First-principles data

triclinic Ca₂MoN₃(100) in P1̄, No. 2, 9.8 Å thick film by PBEsol => electron affinity 2.05 eV
trigonal Hg₂ZnSe₃(112̄0) in P3m1, No. 156, 10.5 Å thick film by PBEsol => electron affinity 4.73 eV
tetragonal Ag₂AlBO₄(100) in I4̄, No. 82, 4.8 Å thick film by HSE12s => electron affinity 2.70 eV
trigonal Cd₂ZnSe₃(101̄0) in P31m, No. 157, 18.8 Å thick film by HSE06 => electron affinity 4.16 eV
hexagonal Zr₂N₂Se(101̄1) in P6₃/mmc, No. 194, 6.1 Å thick film by HSE06 => electron affinity 4.70 eV
tetragonal Rh₂WO₆(001) in P4₂/mnm, No. 136, 18.0 Å thick film by r2SCAN => electron affinity 4.23 eV
monoclinic MgV₂O₂F₈ in C2/m, No. 12, atomically thin sheet, N = 3 layers by HSE06+D3(BJ) => electron affinity 5.70 eV
Hf2TiO6 in P42/mnm, (001) surface, 18.7 Å film by LDA => electron affinity 2.46 eV
tetragonal PbFAt in P4/nmm, No. 129, atomically thin sheet, 1 ML by MGGAC => electron affinity 4.05 eV
orthorhombic Cd₂ZnSeTe₂(100) in Cmc2₁, No. 36, 13.2 Å thick film by r2SCAN => electron affinity 3.81 eV
BeHg4Te5 in Cm, (010) surface, 6.7 Å film by HSEsol => electron affinity 3.88 eV
hexagonal ordered Sn₀.₅Ge₀.₅(101̄1) in P6₃/mmc, No. 194, H-terminated 10.9 Å slab by optB88-vdW => electron affinity 3.79 eV
hexagonal PbAt₂ in P6₃mc, No. 186, atomically thin sheet, N = 4 layers by r2SCAN+rVV10 => electron affinity 3.87 eV
monoclinic In₂Ga₃P₂Sb₃(010) in Cm, No. 8, 8.5 Å thick film by PBEsol+D3(BJ) => electron affinity 3.82 eV
monoclinic Ga₂Ti₂O₇(010) in P2₁/c, No. 14, 9.8 Å thick film by PBEsol => electron affinity 4.45 eV
monoclinic ZrSnS₃Se in Cm, No. 8, atomically thin sheet, 1 ML by r2SCAN+D3(BJ) (remark: doubtful) => electron affinity 6.18 eV